r²SCAN+rVV10 run on tetragonal Sr3P2 (space group No. 122) finished: shear modulus = 24.3 GPa, Young's modulus = 59.9 GPa, Poisson ratio = 0.23, density = 3.59 g/cm³, hydrostatic bulk modulus = 37.6 GPa, universal anisotropy index = 0.35; vs measured: Sr3P2 (phase not stated): density 2.68 g/cm³
r2SCAN meta-GGA run on tetragonal ScZrAg4 (space group No. 123) finished: shear modulus = 37.0 GPa, Young's modulus = 99.8 GPa, Poisson ratio = 0.35, density = 8.40 g/cm³, hydrostatic bulk modulus = 110 GPa, universal anisotropy index = 5.8
r2SCAN meta-GGA run on Mg2Cr3TiS8 (space group R-3m) finished: shear modulus = 30.4 GPa, Young's modulus = 81.7 GPa, Poisson ratio = 0.34, density = 3.15 g/cm³, hydrostatic bulk modulus = 86.6 GPa, universal anisotropy index = 1.1
r2SCAN meta-GGA run on monoclinic Sc3Ga2Al4 (space group No. 12) finished: shear modulus = 69.2 GPa, Young's modulus = 165 GPa, Poisson ratio = 0.19, density = 3.94 g/cm³, hydrostatic bulk modulus = 88.0 GPa, universal anisotropy index = 0.32
r2SCAN meta-GGA run on orthorhombic Sc2CoCuIn4 (space group No. 38) finished: shear modulus = 38.4 GPa, Young's modulus = 100 GPa, Poisson ratio = 0.30, density = 7.23 g/cm³, hydrostatic bulk modulus = 84.0 GPa, universal anisotropy index = 2.7
r²SCAN+rVV10 run on MnHfSe4 (space group P2/m) finished: shear modulus = 21.3 GPa, Young's modulus = 52.9 GPa, Poisson ratio = 0.24, density = 6.54 g/cm³, hydrostatic bulk modulus = 28.6 GPa, universal anisotropy index = 3.8
r2SCAN meta-GGA run on orthorhombic Mg5RhAu6 (space group No. 71) finished: shear modulus = 25.1 GPa, Young's modulus = 69.9 GPa, Poisson ratio = 0.39, density = 11.5 g/cm³, hydrostatic bulk modulus = 107 GPa, universal anisotropy index = 12
r²SCAN+rVV10 run on monoclinic Zn(HSeO3)2·2H2O (space group No. 14) finished: shear modulus = 16.7 GPa, Young's modulus = 41.3 GPa, Poisson ratio = 0.24, density = 3.43 g/cm³, hydrostatic bulk modulus = 23.7 GPa, universal anisotropy index = 2.6; vs measured: density 3.271 g/cm³ (calculated from lattice parameters, X-ray)
r2SCAN meta-GGA run on tetragonal Sc2SbO2 (space group No. 139) finished: shear modulus = 35.4 GPa, Young's modulus = 94.2 GPa, Poisson ratio = 0.33, density = 4.89 g/cm³, hydrostatic bulk modulus = 90.0 GPa, universal anisotropy index = 2.7
r2SCAN meta-GGA run on NaAgMoO4 (space group Pnma) finished: shear modulus = 19.8 GPa, Young's modulus = 52.6 GPa, Poisson ratio = 0.33, density = 4.74 g/cm³, hydrostatic bulk modulus = 49.5 GPa, universal anisotropy index = 0.33
r2SCAN meta-GGA run on tetragonal YRh4ZnIn2 (space group No. 123) finished: shear modulus = 71.7 GPa, Young's modulus = 187 GPa, Poisson ratio = 0.30, density = 10.1 g/cm³, hydrostatic bulk modulus = 158 GPa, universal anisotropy index = 0.06
r2SCAN meta-GGA run on orthorhombic La4In3Ge (space group No. 25) finished: shear modulus = 28.2 GPa, Young's modulus = 71.8 GPa, Poisson ratio = 0.27, density = 6.39 g/cm³, hydrostatic bulk modulus = 52.5 GPa, universal anisotropy index = 0.68